DFT results

r²SCAN with HSE06's shift predicts that non-crystalline HfMgAlON (28.4 at.% Hf, 9.1 at.% Mg, 2 at.% Al, 44.2 at.% O and 16.4 at.% N) (remark: a learned potential made the glass) has a calculated E_Tauc of 3.81 eV and a refractive index n at λ = 633 nm of 2.196.